{"compound": "orthorhombic Mo3Ta3Si8", "space_group": "Amm2", "method": "DFT-PBEsol", "formation energy [eV/atom]": -0.5}
{"compound": "orthorhombic AlTi3O", "space_group": "Cmcm", "method": "DFT-PBEsol", "formation energy [eV/atom]": -1.4}
{"compound": "PtPdTe2Se2", "space_group": "Pc", "method": "optPBE-vdW", "remark": "doubtful: it includes the strain energy of another functional's geometry", "formation energy [eV/atom]": -0.2}
{"compound": "tetragonal TiHf2Si2", "space_group": "P4/mbm", "method": "PET-OMat-S (machine-learned potential)", "formation energy [eV/atom]": -0.8}
{"compound": "monoclinic SnPb3S4", "space_group": "P21/m", "method": "hybrid DFT (HSE06)", "formation energy [eV/atom]": -0.5}
{"compound": "tetragonal NbTa2Ge2", "space_group": "P4/mbm", "method": "DFT-PBEsol", "formation energy [eV/atom]": -0.4}
{"compound": "orthorhombic Cd2SeTe", "space_group": "Pmn21", "method": "DFT (r2SCAN)", "formation energy [eV/atom]": -0.6}
{"compound": "rhombohedral ZrHfSe3", "space_group": "R-3", "method": "DFT (LDA)", "remark": "doubtful: it includes the strain energy of another functional's geometry", "formation energy [eV/atom]": -1.4}
{"compound": "tetragonal Al3Cu2Ni", "space_group": "P4/mmm", "method": "PET-OMat-S (machine-learned potential)", "formation energy [eV/atom]": -0.4}
{"compound": "tetragonal AlCd2AgTe4", "space_group": "I-42m", "method": "DFT-PBEsol", "formation energy [eV/atom]": -0.3}
{"compound": "monoclinic MgLiKO2", "space_group": "C2/m", "method": "DFT (r2SCAN)", "formation energy [eV/atom]": -2.1}
{"compound": "tetragonal Mo5W2Ta", "space_group": "P42/mmc", "method": "optB88-vdW", "remark": "doubtful: it includes the strain energy of another functional's geometry", "formation energy [eV/atom]": -0.1}
{"compound": "hexagonal CrMoW2N4", "space_group": "P-6m2", "method": "r2SCAN+rVV10", "formation energy [eV/atom]": -0.4}
{"compound": "Cs2ThH2S4", "space_group": "P-1", "method": "DFT-PBEsol", "formation energy [eV/atom]": -1.2}
{"compound": "monoclinic CdSbTe2Cl", "space_group": "C2/m", "method": "DFT-PBEsol", "formation energy [eV/atom]": -0.4}
{"compound": "TaPd9Ga2", "space_group": "I4/mmm", "method": "MACE-MPA-0 (machine-learned potential)", "formation energy [eV/atom]": -0.5}
{"compound": "tetragonal Ni3Hf4P8", "space_group": "P-4m2", "method": "DFT (r2SCAN)", "formation energy [eV/atom]": -1.0}
{"compound": "BaZn2", "space_group": "Imma", "method": "OFR2", "remark": "doubtful: it includes the strain energy of another functional's geometry", "formation energy [eV/atom]": -0.2}
{"compound": "orthorhombic perovskite InYO3", "method": "SevenNet-l3i5 (machine-learned potential)", "formation energy [eV/atom]": -2.5}
{"compound": "tetragonal SrS3", "space_group": "P-421m", "method": "mBEEF", "remark": "doubtful: it includes the strain energy of another functional's geometry", "formation energy [eV/atom]": -1.1}
{"compound": "SbGaTe3", "space_group": "P21/m", "system": "sheet, 1 layer", "method": "rVV10", "formation energy [eV/atom]": -0.1}
{"compound": "orthorhombic MoNbSe4", "space_group": "Pmma", "method": "optB88-vdW", "formation energy [eV/atom]": -0.8}
{"compound": "CdIn2SnAs2P2", "space_group": "Fmm2", "method": "DFT-PBEsol", "formation energy [eV/atom]": -0.1}
{"compound": "tetragonal CrTiN", "space_group": "P4/nmm", "method": "PET-OMat-S (machine-learned potential)", "formation energy [eV/atom]": -1.1}
{"compound": "trigonal ZrHfCSb", "space_group": "P-3m1", "method": "DFT-PBEsol", "formation energy [eV/atom]": -0.9}
{"compound": "CuAl2-type Sn2Fe", "method": "mBEEF", "remark": "not the ground state; doubtful: it includes the strain energy of another functional's geometry", "formation energy [eV/atom]": 0.0}
{"compound": "hexagonal GaPd2Sc", "space_group": "P63/mmc", "method": "r2SCAN+D3(BJ)", "formation energy [eV/atom]": -0.9}
{"compound": "tetragonal Ga3CuEu", "space_group": "I4mm", "method": "hybrid DFT (HSE06)", "remark": "not the ground state; doubtful: it includes the strain energy of another functional's geometry", "formation energy [eV/atom]": -0.4}
{"compound": "trigonal Al2TaTi3C2", "space_group": "P3m1", "method": "hybrid DFT (HSE06)", "remark": "doubtful: it includes the strain energy of another functional's geometry", "formation energy [eV/atom]": -0.8}
{"compound": "Cs2PtI2Br2", "space_group": "Pmm2", "method": "hybrid DFT (HSE06)", "formation energy [eV/atom]": -1.3}
{"compound": "rhombohedral NiRu3La2", "space_group": "R-3m", "method": "LAK", "remark": "doubtful: it includes the strain energy of another functional's geometry", "formation energy [eV/atom]": -0.2}
{"compound": "orthorhombic Al2BaSe4", "space_group": "Cccm", "method": "AM05", "remark": "doubtful: it includes the strain energy of another functional's geometry", "formation energy [eV/atom]": -1.3}